Computed values

We ran BLYP on rhombohedral BaHgF2Cl2 (#166) and found that its cell volume per atom is 29 Å3/atom.
We ran SevenNet-0 (machine-learned potential) on half-Heusler MgPtSb (F-43m) and found that its lowest ω_opt(Γ) (< 0 if imaginary) is 130.6 cm^-1.
When orthorhombic rubidium aluminate (#33) (under biaxial strain of -1% in the (001) plane) is calculated with GGA-PBE (remark: doubtful), the directionally averaged hole effective mass (harmonic mean) is 1.711 m₀.
When cubic titanium nitride (#225) (with the lattice vectors of ZrN) is calculated with LDA, the bulk modulus is 91 GPa. Experiment gives unstrained TiN (rock salt (B1), Fm-3m) a bulk modulus of 288 GPa.